GGA-PBEsol gives the (110) NaCl-type scandium bismuthide surface (slab thickness = 10.5 Å) a work function φ of 4.10 eV.